| crystal | method | band offset VBM(AlAs) − VBM(CuInS2) [eV] |
|---|---|---|
| AlAs(110) (F-43m) deposited on CuInS2(110) (I-42d) | r2SCAN+rVV10 with dielectric-dependent hybrid r2SCAN band edges | -0.01 |